RPBE at r²SCAN's lattice gives B on Al's site next to Ge on Al's site in wurtzite AlN (P63mc) (charge +1, Cs symmetry) an average B–N bond length over 3 bonds to the defect B of 1.644 Å.